LAK on r2SCAN geometries gives an In atom (bonded to 5 O at 2.11 to 2.22 Å) in low-density amorphous InGaZnO$_{4}$ (5.24 g/cm³) (quenched, defect-free, sample ID 1) (remark: such values missed their lab check, which had only other elements; a learned potential made the glass) a quadrupole coupling C_Q of ¹¹⁵In of 204 MHz. transition-state theory on r2SCAN+rVV10 predicts that the reaction O-H* + HfCp2Cl2 → O-Hf(C5H5)2Cl* + HCl (HfCp2Cl2 = dichlorobis(cyclopentadienyl)hafnium) at a full inhibitor layer of (dimethylamino)trimethylsilane (bound by SiMe3(NMe2) + H* → SiC3H9* + C2H7N; 2.8 per nm²), less one molecule per cell, on a-SiO$_{2}$ (4.1 OH/nm²) (in-plane cell area 1.45 nm², pressure of the gas 10 Pa) (remark: not checked against measurements; one patch of a glass that a learned potential made; the slab has a lower form; with estimated vibrations) has a log10 of the rate constant of desorption of the gaseous product in s⁻¹ (250 °C) of 12.5 and a log10 of the reaction probability per collision (250 °C) of -12.6.